Zn$_{2}$Ag$_{3}$Ta (space group P4/mmm) / vdW-DF-C09 / average DOS within approximately ±0.2 eV of the Fermi level: 0.405 states/eV per atom
CoFe$_{2}$ (space group P$\bar{3}$m1) / r2SCAN meta-GGA / average DOS within approximately ±0.2 eV of the Fermi level: 0.340 states/eV per atom / near-E$_{F}$ spin polarization: -24.85 % / max. atomic spin moment m$_{s}$: 2.949 Bohr magnetons
MgHg$_{2}$SnTe$_{4}$ (space group I$\bar{4}$) / r2SCAN meta-GGA / calculated min. direct gap: 1.187 eV
Al$_{2}$Sc (space group P6/mmm) / HSE03 / calculated bandgap: 0.00 eV [measured: Al2Sc (C15 (Cu2Mg type), Fd-3m): band gap 0 eV (a metal, no gap)]